Calculated properties

Mg3CdZn4S8 (Pm, No. 6)
functional: DFT-PBE
D_calc: 3.321 g cm⁻³
mean nearest-neighbour distance: 2.395 Å
length of lattice vector a: 6.856 Å
cell length b: 3.959 Å
unit-cell edge length c: 12.96 Å
β (conventional cell): 90.22 degrees

GeBi4Te7 (P-3m1, No. 164)
functional: DFT-r2SCAN
calculated minimum vertical band gap: 0.659 eV
lab value: band gap 0.21 eV (electrical resistivity)

ZrWC2 (R-3m, No. 166)
functional: DFT-PBE
average volume per atom: 11.6 Å³/atom

MnCoAgSn (F-43m, No. 216), -1.6% uniaxial strain along [111]
functional: WC
net magnetic moment μ: 1.04 Bohr magnetons per atom

YGaS3 (R3c, No. 161), at 0.5 GPa
functional: DFT-PBEsol
directional harmonic mean hole mass ⟨1/mh*⟩⁻¹: 0.649 m0
shear modulus (VRH average): 22.56 GPa
E_Hill: 60.62 GPa
elastic stiffness c11: 114.6 GPa
elastic stiffness c12: 65.46 GPa

MoFeAl6 (C2/m), -2.4% biaxial strain in the (100) plane
functional: DFT-PBEsol
longest center-to-vertex distance in the Mo coordination polyhedron: 2.820 Å
ε⊥ (normal to the (100) plane): 1.524 %

BAl2PAs2 (Imm2, No. 44)
functional: DFT-PBE
D_calc: 3.551 g cm⁻³
mean nearest-neighbour distance: 2.205 Å
length of lattice vector a: 3.715 Å
cell length b: 11.38 Å
unit-cell edge length c: 5.434 Å
mean B-site bond distance (CN = 4): 2.124 Å

Ti2RuAl3 (I-4m2, No. 119), -1.2% biaxial strain in the (001) plane
functional: DFT-PBEsol
average volume per atom: 15.1 Å³/atom

CaCd2As2 (P-3m1), -0.5% biaxial strain in the (0001) plane
functional: DFT-PBE
remark: doubtful: the gap is so narrow that the bands may be inverted
me*: 0.03 m0

CrFePd2P2 (P-62m, No. 189)
functional: DFT-PBEsol
net magnetic moment μ: 0.83 Bohr magnetons per atom

HfCo5NiGe6 (Cmm2), at 10 GPa
functional: DFT-r2SCAN
remark: doubtful: the cells may be in different spin or electronic states, so their differences needn't come from the stated change
relative volume variation: -5.678 %

TaNb2N3 (P-3m1)
functional: DFT (LDA)
density of states within about 0.2 eV of the Fermi energy: 0.430 states/eV per atom

In2Bi2Te3 (R-3m, No. 166)
functional: DFT (LDA)
density of states within about 0.2 eV of the Fermi energy: 0.313 states/eV per atom

sodium indate (R-3m, No. 166), on the lattice of AgInO2
functional: PBE+D4
remark: doubtful; without LO-TO splitting
maximum zone-center phonon frequency (no LO-TO splitting): 599 cm^-1

willemite-II Si3N4 (I-43d), +3% biaxial strain in the (001) plane
functional: DFT-PBE
strain-induced change in total energy: 19.93 meV atom⁻¹
average in-plane stress (tensile positive): 11.05 GPa

MoSTe (R3m, No. 160), +3.6% biaxial strain in the (0001) plane
functional: PBE+D3(BJ)
average volume per atom: 21.2 Å³/atom

Fe2CoAl (P4/mmm, No. 123)
functional: PW91
net magnetic moment μ: 1.37 Bohr magnetons per atom

SnGeS2Se2, sheet
functional: DFT-HSE06
calculated Eg: 1.13 eV

PtLi4 (Im-3m, No. 229)
functional: DFT-PBEsol
density of states within about 0.2 eV of the Fermi energy: 0.224 states/eV per atom

CuAlTi2O6 (R3), -1.5% biaxial strain in the (0001) plane
functional: AM05+U
remark: doubtful
me*: 3.73 m0

MoSeTe (P6_3mc, No. 186), +1% biaxial strain in the (0001) plane
functional: PBE+D3(BJ)
remark: without LO-TO splitting
maximum zone-center phonon frequency (no LO-TO splitting): 319 cm^-1

zinc-blende germanium carbide (F-43m, No. 216), +3.6% uniaxial strain along [111]
functional: HSE06+D3(BJ)-ATM
remark: doubtful: it includes the strain energy of another functional's geometry
strain-induced change in total energy: 40.38 meV atom⁻¹

WMoO6 (P4mm, No. 99)
functional: DFT-PBE
average volume per atom: 14.4 Å³/atom

Ge3Si3N8 (Pm, No. 6), +0.75% biaxial strain in the (001) plane
functional: MACE-MPA-0+D3(BJ) (machine-learned potential)
strain-induced change in total energy: 1.555 meV atom⁻¹
average in-plane stress (tensile positive): 2.882 GPa